## Cs2InBiI6 (R-3), (10-10) surface, 5.1 Å film
r2SCAN+D3(BJ) results
electron affinity χ: 3.89 eV

## tantalum aluminum nitride (TaAlN2) (P3m1), (11-20) facet, 9.3 Å slab
AM05 results
average DOS within approximately ±0.2 eV of the Fermi level: 0.149 states/eV per atom

## ZrSe2Br2 (P-1), sheet, 1 layer
HSEsol results
theoretical electronic band gap: 2.25 eV

## calcium zirconium oxide (Ca2ZrO4) (Pbam), (010) facet, 19.6 Å slab
HSE06 results
electron affinity χ: 1.14 eV

## rubidium sodium phosphide (Rb2NaP) (P6_3/mmc), (10-10) facet, 9.1 Å slab
sX-LDA results
remark: doubtful: the gap is so narrow that the bands may be crossed or inverted
theoretical electronic band gap: 0.06 eV

## intermetallic FeZn2Al6 (P31m), Cd atom occupying a Zn lattice site, 1/12 substitution
TM results
average DOS within approximately ±0.4 eV of the Fermi level: 0.418 states/eV per atom

## cesium gold bromide (Cs2AuBr7) (I4/mmm)
PET-OMAD-S+D3(BJ) (machine-learned potential) results
lowest optical phonon frequency at Γ (imaginary shown as negative): 23.16 cm^-1

## SrSiVBiO8 (P3)
r²SCAN results
remark: doubtful: the cell and its end members may not have kept one structure
mixing energy relative to SrSiV2O8 and SrSiBi2O8 in the P-3 structure: 33.79 meV per atom

## ZrTa2Ir9 (P4/mmm), neutral Ir-on-Ta antisite, 24-atom cell, from the pure elements
PBEsol results
ΔE_f: 3.64 eV

## InSbCl6 (P312), neutral interstitial He, 24 atoms per supercell, pure elements as reference
rVV10 results
ΔE_f: 0.19 eV

## scandium cobalt carbide (ScCoC2) (P4/nmm), (100) facet, 11.6 Å slab
r²SCAN results
vacuum work function: 3.90 eV

## intermetallic V4MoPt5 (P4/mmm)
vdW-DF-C09 results
average DOS within approximately ±0.2 eV of the Fermi level: 0.764 states/eV per atom